| formula | space group | method | average volume per atom [Å^3/atom] |
|---|---|---|---|
| ScHf2N3 | P-3m1 | PET-OMAD-S (machine-learned potential) | 11.3 |